DFT results

SrPt₃P (space group C2/m), neutral Ar in an interstitial position (Arᵢ), 30 atoms per supercell, pure elements as reference by SCAN+rVV10 (remark: doubtful: it includes the strain energy of another functional's geometry) → formation energy 4.31 eV
CdZn7S6Se2 (space group P1), neutral S vacancy (site 1 of 6), 32-atom cell, from the pure elements by SevenNet-0 (machine-learned potential) → formation energy 3.13 eV
Ti₄AlC₂S (space group P6̄m2), neutral Ti vacancy (VTi) (site 1 of 2), 32 atoms per supercell, pure elements as reference by PBEsol → formation energy 5.25 eV
Sn₃Ge₇Si₂ (space group C2), neutral Ge vacancy (VGe) (site 3 of 6), 36 atoms per supercell, pure elements as reference by PBEsol → formation energy 2.30 eV
Rb2PdF3Cl (space group Amm2), neutral Pd interstitial, 28-atom cell, from the pure elements by SevenNet-l3i5 (machine-learned potential) → formation energy 1.35 eV
Ge₇Si (space group Pm), neutral Ge vacancy (VGe) (site 12 of 14), in the germanium-rich limit, using a cell of 64 atoms by PET-OMat-S (machine-learned potential) → formation energy 2.32 eV
V2W (space group P63/mmc), neutral V vacancy (site 2 of 2), 36-atom cell, V-rich by PBEsol → formation energy 2.54 eV
CsCuAs (space group C2/m), neutral As vacancy, 36-atom cell, from the pure elements by PET-MAD-S 1.6 (machine-learned potential) → formation energy 1.67 eV
TiSnSe2Te2 (space group P2/m), neutral Se vacancy, 24-atom cell, from the pure elements by MACE-MPA-0 (machine-learned potential) (remark: doubtful: it includes the strain energy of another functional's geometry) → formation energy 1.09 eV
TiSn₃S₅Se₃ (space group P1), neutral S vacancy (VS) (site 3 of 5), 24 atoms per supercell, pure elements as reference by MACE-MPA-0 (machine-learned potential) (remark: doubtful: it includes the strain energy of another functional's geometry) → formation energy 1.25 eV
Fe4Pt3Pd (space group P4/mmm), neutral Pt-on-Fe antisite, 32-atom cell, from the pure elements by r2SCAN → formation energy 0.13 eV
La₈Ir₃Te₄Se (space group R3̄m), neutral La on the Ir site (LaIr), 32 atoms per supercell, pure elements as reference by r2SCAN → formation energy 3.94 eV